First-principles data

α-quartz GeO2, (0001) face, film thickness 7.6 Å by GGA-PBE → ionization energy 8.3 eV
Hf2ZrSi3N8 [P1], neutral Si-on-Hf antisite (site 1 of 2), 28-atom cell, from the pure elements by r²SCAN (remark: doubtful: it includes the strain energy of another functional's geometry) → E_form 2.6 eV
NaAlSi [P4/nmm], Ge substituting for Si, 1 in 8 by GGA-PBEsol → DOS within ~0.4 eV of EF 0.154 states/eV per atom
trigonal zirconium vanadium nitride (Zr2VN3) [No. 164], (10-10) face, film thickness 8.1 Å by GGA-PBEsol (remark: doubtful) → mean nearest-neighbour (NN) spacing 2.052 Å, film thickness measured between the outermost atomic centers 6.974 Å, min. internuclear distance 1.851 Å